First-principles data

With r2SCAN, we obtain for Pd4CaBaSi4 [Pmma, No. 51] a shear modulus of elasticity of 37 GPa and a Young's modulus (Y) of 97 GPa. With r2SCAN, we obtain for Y4ScSi3 [I4/mcm] a shear modulus of elasticity of 43 GPa and a Young's modulus (Y) of 108 GPa. Calculations on Rb2GeBr4 [P2_1/m, No. 11] with r2SCAN yield a shear modulus of elasticity of 6 GPa and a Young's modulus (Y) of 14 GPa. With r²SCAN+rVV10, we obtain for Ba3O14 [C2/m, No. 12] a shear modulus of elasticity of 10 GPa and a Young's modulus (Y) of 26 GPa. Calculations on Ga7Cs3Si6Sb4 [F-43m, No. 216] with r²SCAN+rVV10 yield a shear modulus of elasticity of 46 GPa and a Young's modulus (Y) of 107 GPa. With r2SCAN, we obtain for Mg2Cu2Li2PH4Cl9 [P1, No. 1] a shear modulus of elasticity of 10 GPa and a Young's modulus (Y) of 26 GPa. Calculations on Cu8WMo3Te16 [P-4m2] with r²SCAN+rVV10 yield a shear modulus of elasticity of 18 GPa and a Young's modulus (Y) of 44 GPa. Calculations on Zr8Ge8Sb2AsTe5 [Pmm2, No. 25] with r2SCAN yield a shear modulus of elasticity of 45 GPa and a Young's modulus (Y) of 104 GPa. Calculations on MnHfGe [Pnma, No. 62] with r2SCAN yield a shear modulus of elasticity of 88 GPa and a Young's modulus (Y) of 216 GPa. With r2SCAN, we obtain for GaRh2Fe3 [P-3m1, No. 164] a shear modulus of elasticity of 91 GPa and a Young's modulus (Y) of 238 GPa. Calculations on Zn2Mg7As2Te6 [P-4m2, No. 115] with r²SCAN+rVV10 yield a shear modulus of elasticity of 19 GPa and a Young's modulus (Y) of 50 GPa. Calculations on Hf3H2S2 [I4_1/acd, No. 142] with r2SCAN yield a shear modulus of elasticity of 48 GPa and a Young's modulus (Y) of 128 GPa. Calculations on CoGe2 [Cmce, No. 64] with r2SCAN yield a shear modulus of elasticity of 77 GPa and a Young's modulus (Y) of 197 GPa. Calculations on TaSbO4F2 [P3_2, No. 145] with r2SCAN yield a shear modulus of elasticity of 57 GPa and a Young's modulus (Y) of 116 GPa. Calculations on MnNi3O5 [C2/m, No. 12] with r²SCAN+U yield a shear modulus of elasticity of 90 GPa and a Young's modulus (Y) of 229 GPa. With r²SCAN+rVV10, we obtain for AlZnLa3SeS6 [P6_3, No. 173] a shear modulus of elasticity of 30 GPa and a Young's modulus (Y) of 79 GPa. With r2SCAN, we obtain for ThNdCN [P4/nmm, No. 129] a shear modulus of elasticity of 88 GPa and a Young's modulus (Y) of 218 GPa. With r2SCAN, we obtain for Ba2Mg2Zn2B3As4N3 [P-1] a shear modulus of elasticity of 37 GPa and a Young's modulus (Y) of 90 GPa. With r²SCAN+rVV10, we obtain for MoSr23Si7PO8 [Pm, No. 6] a shear modulus of elasticity of 35 GPa and a Young's modulus (Y) of 86 GPa. Calculations on SnBa3S [Pnma, No. 62] with r²SCAN+rVV10 yield a shear modulus of elasticity of 14 GPa and a Young's modulus (Y) of 36 GPa. With r2SCAN, we obtain for SiO2 [R-3, No. 148] a shear modulus of elasticity of 16 GPa and a Young's modulus (Y) of 39 GPa. As measured, SiO2 (amorphous, fused silica) has a Young's modulus of 72 GPa (fibre). As measured, SiO2 (amorphous, vitreous silica) has a shear modulus of 31.3 GPa (298 K, under 100 ppm water). Calculations on GaGd3O6 [Cmc2_1, No. 36] with r2SCAN yield a shear modulus of elasticity of 62 GPa and a Young's modulus (Y) of 163 GPa. With r2SCAN, we obtain for Co2LuB2 [I4/mmm, No. 139] a shear modulus of elasticity of 127 GPa and a Young's modulus (Y) of 299 GPa. Calculations on CdLa2As4 [P2_1, No. 4] with r2SCAN yield a shear modulus of elasticity of 38 GPa and a Young's modulus (Y) of 94 GPa. With r2SCAN, we obtain for AuTa2N [P-3m1, No. 164] a shear modulus of elasticity of 73 GPa and a Young's modulus (Y) of 199 GPa. With r²SCAN+rVV10, we obtain for Ti3ZrN4 [Pm-3m, No. 221] a shear modulus of elasticity of 187 GPa and a Young's modulus (Y) of 461 GPa. Calculations on Nb5Si3 [I4/mcm, No. 140] with r2SCAN yield a shear modulus of elasticity of 113 GPa and a Young's modulus (Y) of 285 GPa. In experiments on Nb5Si3 (I4/mcm), the Young's modulus is 330 GPa. Calculations on ZrW2O8 [P-1] with r²SCAN+rVV10 yield a shear modulus of elasticity of 57 GPa and a Young's modulus (Y) of 137 GPa. With r²SCAN+rVV10, we obtain for GaBH4 [F-43m, No. 216] a shear modulus of elasticity of 10 GPa and a Young's modulus (Y) of 26 GPa. Calculations on ZnP2Cl [P2_1/c, No. 14] with r2SCAN yield a shear modulus of elasticity of 16 GPa and a Young's modulus (Y) of 39 GPa. With r2SCAN, we obtain for γ-Ca2SiO4 [Pnma] a shear modulus of elasticity of 53 GPa and a Young's modulus (Y) of 135 GPa. Experiment gives Ca2SiO4 (phase not stated) a Young's modulus of 140 GPa. With r²SCAN+U+rVV10, we obtain for CrCoO4 [R-3, No. 148] a shear modulus of elasticity of 6 GPa and a Young's modulus (Y) of 16 GPa.